We ran r2SCAN meta-GGA on La3Au2Al4 (C2/m) and found that its permittivity at 633 nm (ε1) is -2.5 and its permittivity at 633 nm (ε2) is 19.
We ran r2SCAN meta-GGA on ZrIrZn11 (C2/m) and found that its permittivity at 633 nm (ε1) is -3.0 and its permittivity at 633 nm (ε2) is 20.
We ran r2SCAN meta-GGA on Sc2Ni3Ru (R-3m) and found that its permittivity at 633 nm (ε1) is -10 and its permittivity at 633 nm (ε2) is 27.
We ran r2SCAN meta-GGA on La3PtAl3Ge2 (P-62m) and found that its permittivity at 633 nm (ε1) is 8.1 and its permittivity at 633 nm (ε2) is 23.
We ran r2SCAN meta-GGA on BaRhSn (P2₁/c, no. 14) and found that its permittivity at 633 nm (ε1) is 0.73 and its permittivity at 633 nm (ε2) is 13.
We ran r2SCAN meta-GGA on Ni2Ga2Si (P-3m1) and found that its permittivity at 633 nm (ε1) is 2.8 and its permittivity at 633 nm (ε2) is 19.
When Ba₂YZn₆ (P6/mmm, no. 191) is calculated with r2SCAN meta-GGA, the permittivity at 633 nm (ε1) is -11 and the permittivity at 633 nm (ε2) is 10.
We ran r²SCAN+rVV10 on Y₅Pd₂Te₂ (Cmce, no. 64) and found that its permittivity at 633 nm (ε1) is -1.5 and its permittivity at 633 nm (ε2) is 11.
We ran r2SCAN meta-GGA on LaSb₂O₆ (P3̄1m, no. 162) and found that its permittivity at 633 nm (ε1) is 4.0 and its permittivity at 633 nm (ε2) is 1.4.
When CaCu₄As₃ (P4/mmm, no. 123) is calculated with r2SCAN meta-GGA, the permittivity at 633 nm (ε1) is 4.8 and the permittivity at 633 nm (ε2) is 11.
When Hf₄ZnPN₂ (P6̄m2, no. 187) is calculated with r2SCAN meta-GGA, the permittivity at 633 nm (ε1) is 0.81 and the permittivity at 633 nm (ε2) is 21.
We ran r²SCAN+rVV10 on Y₅Sb₄Se (I4/mmm, no. 139) and found that its permittivity at 633 nm (ε1) is 9.2 and its permittivity at 633 nm (ε2) is 11.